Simulation summary

crystal & space group & system & functional & remark & result \\
\hline
CdSe & P6_3mc, hexagonal & O_Se at the (0001) I2 stacking fault, charge 0 & r2SCAN (VASP) & - & oxygen Bader net charge at the nearest site to the fault plane -1.2 e; closest oxygen–cadmium contact at the position nearest the plane of the fault 2.270 Å; off-center displacement of O at the site closest to the fault plane 0.00 Å; Bader charge of O far from the fault -1.2 e; shortest O–Cd bond length far from the fault 2.272 Å; off-site shift Δr(O) at a site remote from the fault 0.00 Å \\
aqueous [Ni(NH3)2(H2O)4]³⁺/²⁺ couple & - & - & r2SCAN-D4/SMD//B3LYP-D4 with 12 explicit outer waters & the method's mean absolute error on like measurements is 0.30 V & standard redox potential (vs. SHE) 1.64 V \\
amorphous oxide with a metal composition of In:Ga:Zn = 4:1:1 & - & O atom (bonded to 2 In and 1 Zn; 3.07 Å from the defect) at an O vacancy holding one H (charge -1; as H on metal; the missing O was bonded to 3 In and 1 Zn; nearest metals In at 1.9 Å, Zn at 2.2 Å, In at 2.3 Å, In at 2.5 Å and Ga at 3.2 Å) & r2SCAN & not checked against measurements; a learned potential made the glass; it may ionize in a larger cell; metals trap two of the electrons, and in HSE06 such forms are almost never as stable as charge +1; without the cell's charged background, about 0.2 eV higher per unit of positive charge; with the core hole its sign may differ & O 1s binding energy shift without final-state effects, relative to the O average in the defect-free film -0.66 eV; initial-state oxygen 1s core-electron binding energy minus that of the same atom without the defect 0.11 eV \\
reaction Ru(tmm)(CO)3* → Ru(CH2C(CH)CH2)(CO)3* + H* on Al-terminated RuAl(100) precovered with 14.9 Al per nm² & - & 1.61 nm² cell, tmm: trimethylenemethane & rev-vdW-DF2 & this method missed its lab check on clean surfaces' barriers; the surface itself rearranges; the layer is metastable; a lower path, on which other bonds change too, may exist & apparent activation energy relative to the gas-phase reactant -0.10 eV \\
diamond (Fd-3m) with 0.781% of the C atoms replaced by Ga (1.4×10²¹ cm⁻³) & - & periodic array of neutral dopants, at the undoped r2SCAN lattice, no spin-orbit coupling & r2SCAN & not checked against measurements; its carriers are neither clearly free nor bound; the valence band edge is ill-defined & calculated mean energy of the minority-spin in-gap impurity band above the valence band maximum 0.33 eV; calculated minority-spin in-gap impurity band minimum (energy above the VBM) 0.14 eV; calculated energy from the top of the valence band to the top of the minority-spin impurity band within the bandgap 0.60 eV; occupancy of the minority-spin in-gap impurity band 62 %; fraction of the minority-spin in-gap impurity band localized on Ga 20 %; projection of the spin-down (minority) in-gap impurity band onto the atoms adjacent to Ga 29 % \\
pristine Mo(110) & - & Cl atom (in Cl3OW; bonded to W, and to 2 Mo of the surface) of reacted WOCl4 (split into Cl3OW (on Mo) and Cl (on Mo)), coverage 0.89 per nm² & r2SCAN on r2SCAN+rVV10 geometries & other products may be lower & ground-state Bader charge of Cl -0.62 e; Bader charge of Cl with the core hole (hole charge included) -0.11 e; gain in QTAIM electron population of the adsorbate due to the core hole (exaggerates the charge transfer) 0.65 \\
amorphous In2O3 & - & hydroxyl's H at interstitial H (charge +1) & LAK on r2SCAN geometries & such values missed their lab check, which had only other elements; a learned potential made the glass; some sites aren't minima in HSE06; some sites include a lasting rearrangement of the glass & absolute ²H quadrupole coupling constant C_Q, averaged over 29 sites 0.236 MHz; ²H nuclear quadrupole coupling constant C_Q (absolute value, minimum over 29 sites) 0.101 MHz; ²H quadrupole coupling e²qQ/h (C_Q), largest magnitude among 29 sites 0.299 MHz; standard deviation (1σ) of the magnitude of the ²H quadrupolar coupling constant C_Q over 29 sites 0.048 MHz; ²H NQCC magnitude abs(C_Q), averaged over the 6 sites where its O is bonded to 2 In 0.231 MHz; ²H NQCC magnitude abs(C_Q), averaged over the 22 sites where its O is bonded to 3 In 0.236 MHz \\
Cr impurity at the Σ5 (310)[001] symmetric tilt grain boundary in face-centered cubic Rh & - & substituting on the most compressed Rh site, one solute atom per 0.91 nm² & r2SCAN & this method missed its lab check & segregation energy relative to a substitutional site in bulk Rh (negative = favorable segregation) -0.09 eV \\
α-cristobalite SiO2(101) with 4.9 Q³ silanols/nm² & - & W atom (in C2H5Cl3W; bonded to C and 3 Cl, and to O of the surface) of the adsorbed product of the step O-WCl4* + BEt3 → O-WEtCl3* + BEt2Cl (earlier: WCl5 binds at O-H and loses Cl as HCl), coverage 0.61 per nm² & r2SCAN+rVV10 & the product may have lower forms & d(W–C) 2.09 Å; minimum W–Cl bond length 2.28 Å; longest W–Cl bond 2.36 Å; W–O bond length to the surface 1.84 Å; height above the topmost non-hydrogen atom of the adsorbate-free surface 1.4 Å \\
hydroxylated (001) surface of anatase TiO2 with 4.7 terminal OH groups per nm² & - & N atom (in C8H26N4Zr; bonded to 2 C and Zr; one of 2 alike) of reacted Zr(NMe2)4 (turned into C8H26N4Zr (with H2 from the slab, on O)), coverage 0.78 per nm² & r2SCAN on r2SCAN+rVV10 geometries & the real surface's full reconstruction is left out; other products may be lower & ground-state Bader charge of N -1.27 e; Bader charge of N with the core hole (hole charge included) -1.19 e; gain in QTAIM electron population of the adsorbate due to the core hole (exaggerates the charge transfer) 0.16; difference between the highest and lowest initial-state N 1s shifts of like atoms 0.14 eV \\
one Y atom on free-standing monolayer 1H-MoTe2 with one Mo vacancy & - & - & rev-vdW-DF2 on r2SCAN+rVV10 geometries & the same calculation in r2SCAN+rVV10 missed its lab check & binding energy at the most stable site, relative to the free atom (positive = bound) 8.43 eV; saddle-point energy for permeation relative to the free atom -3.90 eV; energy at the most stable site relative to an adatom on the pristine sheet -6.55 eV; ETS for penetration vs. adatom on the pristine sheet -2.02 eV \\
amorphous InGaZnO4 with a surface OH density of 6.9 nm⁻² & - & band of the antisymmetric C-H stretch of CH3 bonded to Si (4 modes per cell) at the reacting site before the step O-H* + O-SiMe2(NMe2)* → (O)2SiMe2* + HNMe2 (earlier: SiMe2(NMe2)2 binds at O-H and loses NMe2 as HNMe2), 1.2 nm² cell & rev-vdW-DF2 & not checked against measurements; one small patch, and a learned potential made the glass & surface-normal component of the infrared intensity per cell 4.7 km/mol \\
the aqueous cleavage of the Ge-Ge bond of Ge(OGeH3)3-GeH3 (a cluster model of germanium under its native oxide) by F⁻ & - & 3 further explicit waters, etchant at 1 mol/L, associative path & ωB97M-V/C-PCM//B3LYP-D4 & this method missed its lab check & Gibbs energy ΔG of the post-reactive complex relative to the reactants at infinite separation (25 °C) 6.8 kJ mol⁻¹ \\
amorphous indium gallium oxide with an atomic In:Ga ratio of 1:2 & - & Ga atom (with a share of the trapped electrons; neighbours O at 1.87, 1.96 and 2.21 Å; nearest metal In at 2.68 Å; 1.25 Å from the defect) at an O vacancy (charge 0; the missing O was bonded to 1 In and 2 Ga; nearest metals Ga at 1.2 Å, In at 2.2 Å, Ga at 2.6 Å, Ga at 2.8 Å and Ga at 3.5 Å) & r2SCAN & a learned potential made the glass & change in atomic-sphere s occupancy Δns (same atom, with the defect minus without) 0.19 \\
outward diffusion of Cl at the Si/Ti-terminated Ti5Si3(0001) surface & - & 2.1 Cl atoms/nm², from its most stable site up to 2.15 Å deep to that on the surface & r2SCAN+rVV10 + harmonic transition-state theory on rescaled rev-vdW-DF2 geometries and vibrations & not checked against measurements; the slab may have a lower magnetic state; run without spin, though it may be magnetic & lg(k/s⁻¹) at 200 °C -7.8; lg(k/s⁻¹) at 300 °C -4.2; lg(k/s⁻¹) at 400 °C -1.7 \\
CaF2 & Fm-3m & P on Ca's site & DD-RSH-CAM & the host's gap may be too wide & (0/+) defect level below the bottom of the conduction band 4.32 eV \\
amorphous indium zinc oxide with an atomic In:Zn ratio of 2:1 & - & O atom (bonded to 3 In and 1 Zn; to 2 In and 2 Zn without the defect; 2.44 Å from the defect) at an O vacancy holding one H (charge +1; as H on metal; the missing O was bonded to 2 In and 2 Zn; nearest metals Zn at 1.8 Å, Zn at 2.0 Å, In at 2.1 Å, In at 3.0 Å and In at 3.7 Å) & HSE06 on r2SCAN geometries & such values missed their lab check; a learned potential made the glass; includes a lasting rearrangement of the glass & nuclear quadrupole coupling constant C_Q of ¹⁷O -2.61 MHz \\
a-Ta2O5 & - & reaction Ta-O + H2S → Ta-SH + H-O of one molecule with one Ta-O bond, at one 2.02 Å bond picked as typical, with the attacked Ta bonded to 6 O, and the leaving O to 2 Ta at an angle of 167° to the bond, before the molecule comes & r2SCAN+rVV10 & a learned potential made the glass & net Bader charge of the tantalum atom under attack 2.99 e; Bader effective charge of the departing O atom -1.13 e \\
WF6 adsorbed on GaN(10-10), with one OH on each top Ga and one H on each top N & - & coverage 1.01 per nm², reacted: WOF6 (with O from the surface, on Ga) & rev-vdW-DF2//r2SCAN+rVV10 & not checked against measurements; other products may be lower & reactive adsorption energy E_ads vs. gas-phase adsorbate (more negative = stronger binding) -1.09 eV \\
AlSb (F-43m) with Ge on 3.12% of the Al sites (5.4×10²⁰ cm⁻³) & - & periodic array of neutral dopants, at the undoped r2SCAN+rVV10 lattice, no spin-orbit coupling & LAK on r2SCAN geometries & not checked against measurements; one dopant per cell can't show mixed charge states & number of free charge carriers in the host bands per impurity atom 0.00 \\
thermal ALD of NiSi on Ni/Si-terminated NiSi(010) (axes b < a < c) from Ni(CH2CHCH2)Cp, then Si2Cl6, then H2 & - & doses: 10 Pa for 2 s then 100 Pa for 10 s then 100 Pa for 10 s, with 5 s purges & a mean-field microkinetic model on r2SCAN+rVV10//rev-vdW-DF2 (worse than guessing on published processes) & this model missed its lab check; growth from the precursor alone may be false; the precursor already loosens a ligand as it lands; the model has no sink for the precursor's carbon, so any that stays limits growth; saturation is unsure, as dense layers rebuild the surface; no growth of NiSi, with solid NiCl2 favoured; that may be false, as this functional puts deposition too far uphill; not yet steady & net GPC (Ni, 100 °C) 0.11 atoms/nm²; net GPC (Si, 100 °C) 0.00 atoms/nm² \\
one Sb atom on free-standing monolayer 1H-MoTe2 with one Mo vacancy & - & - & RPBE on r2SCAN+rVV10 geometries & the same calculation in r2SCAN+rVV10 missed its lab check & binding energy at the most stable site, relative to the free atom (positive = bound) 2.37 eV; saddle-point energy for permeation relative to the free atom -0.36 eV; energy at the most stable site relative to an adatom on the pristine sheet -2.38 eV; ETS for penetration vs. adatom on the pristine sheet -0.37 eV \\
antiferrodistortive TiSrO3 & - & Ru substitutional on Ti (Ru_Ti), net spin 3 μB at charge +1 and 2 μB at charge 0 & r2SCAN & depends on the cell's size; may include a distortion of the host itself & ΔQ (+1/0) 1.71 amu^½ Å; largest atomic displacement between the +1 and 0 charge states 0.08 Å \\
pristine Cu(110) & - & surface Cu atom (bonded to 11 Cu, and to Co of the adsorbate; 1.2 Å below the adsorbate-free surface's top heavy atom) beside the adsorbed product of the step CoCp(CO)2 → Co(C5H5)(CO)* + CO*, coverage 0.93 per nm² & r2SCAN ΔSCF on r2SCAN+rVV10 geometries & its lab check passed, but had no case like this; the product may have lower forms & Cu 2p3/2 binding energy (referenced to the Fermi level, calibrated to one measured line) 932.69 eV; copper 2p3/2 core-electron binding energy shift (ΔCEBE) from the same level in the substrate -0.11 eV; Cu 2p3/2 XPS shift due to initial-state effects, measured from the substrate's own peak -0.18 eV; relaxation contribution to the Cu 2p3/2 chemical shift with respect to the substrate peak 0.07 eV \\
pristine Ru(0001) & - & C atom (bonded to 3 H and C, and to Ru of the surface) of intact adsorbed W(NtBu)2(NMe2)2, coverage 0.63 per nm² & r2SCAN ΔSCF on r2SCAN+rVV10 geometries & not checked against measurements; partly dissociated, with a bond stretched by over 18%; at best metastable, as a reacted form is lower & core-level C 1s binding-energy shift (relative to C bonded to 3 H and C in gaseous W(NtBu)2(NMe2)2, after adding the adsorbate-free surface's work function) -0.46 eV; initial-state part of the C 1s shift (relative to C bonded to 3 H and C in gaseous W(NtBu)2(NMe2)2, after adding the adsorbate-free surface's work function) 2.07 eV; final-state (screening) part of the C 1s shift (relative to C bonded to 3 H and C in gaseous W(NtBu)2(NMe2)2, after adding the adsorbate-free surface's work function) -2.53 eV \\
bare Al(111) & - & band of the rock of CH3 bonded to Si (the higher in wavenumber of 2 such; one mode per cell) at the reacting site after the step SiMe3* → SiMe2* + Me* (earlier: SiMe3(NMe2) dissociates at its bond to NMe2), 1.1 nm² cell & PBEsol & such values missed their lab check in r2SCAN+rVV10; the product may have lower forms & ω_harm 812 1/cm \\
CH3CHCHN(CH3)CH3 on Al-terminated Ni2Al3(10-11) & - & - & detailed balance with unit sticking on rev-vdW-DF2 & this method missed its lab check on binding energies & log10(kd/s⁻¹) for desorption at 200 °C -3.5; log10(kd/s⁻¹) for desorption at 300 °C 0.5; log10(kd/s⁻¹) for desorption at 400 °C 3.3 \\
freestanding Hf0.5Zr0.5O2 membrane with (101) faces and 8 cation layers, derived from the polar oIII polymorph (Pca2_1) & - & polar axis c, Hf and Zr in alternate planes, at +3% biaxial strain, with 1 × (OH⁻ added on the positive face and H⁺ added on the negative face) per 39 Å² cell & r2SCAN+rVV10 & not checked against measurements; includes the effect of the field from its faces' net charge; the bare film is only metastable & E_ads per charge pair put on the faces of the bare film by taking up H2O (negative if favourable) -2.630 eV \\
4H-SiC & - & Sc–C complex (Sc_Si–C_i), 4H polytype, charge 0, spin 1/2, on the quasi-cubic site of Si, about Cs symmetry, nucleus: C with 4 Si at 1.87 to 1.89 Å, 3.01 Å from the atom with the most spin, mean of 2 alike & r2SCAN on HSE06 geometries & - & net unpaired spin inside the atomic Voronoi polyhedron 0.020 electrons \\
transfer of one bromine atom from ScBr3* to the surface, leaving ScBr2*, on Al3Sc(111) (Al/Sc-terminated, 8.6 preadsorbed CH3/nm²) & - & 1.16 nm² cell & optB88-vdW//rev-vdW-DF2 & the same calculation in rev-vdW-DF2 missed its lab check on clean surfaces' barriers; the barrier may be too high, as the path starts above the reactants' lowest state; the saddle has no imaginary mode on a rigid slab; it binds differently on the clean surface & ΔETS relative to the clean surface (gas-phase reference for both) 2.66 eV \\
amorphous In-Ga-Zn oxide (In:Ga:Zn = 10:1:1) & - & O atom (bonded to 4 In; 3.25 Å from the defect) at an O vacancy with one H 3.1 Å away (charge -1; as H on metal; the missing O was bonded to 4 In; the metals nearest to the vacant site are In at 1.7 Å, In at 1.9 Å, In at 2.2 Å, In at 3.1 Å and In at 3.7 Å) & r2SCAN & not checked against measurements; a learned potential made the glass; it may ionize in a larger cell; metals trap two of the electrons, and in HSE06 such forms are almost never as stable as charge +1; without the cell's charged background, about 0.2 eV higher per unit of positive charge; with the core hole its sign may differ & O 1s binding energy shift without final-state effects, relative to the O average in the defect-free film -0.05 eV; initial-state oxygen 1s core-electron binding energy minus that of the same atom without the defect 0.00 eV \\
Sn(NMe2)4 adsorbed on Si(100)-(2×1), with one F on each dimer atom & - & coverage 0.85 per nm², intact & ωB97M-V//r2SCAN+rVV10 & not checked against measurements; at best metastable, as a reacted form is lower in r2SCAN+rVV10 & adsorbate binding energy Eb (more negative = stronger binding) -1.20 eV \\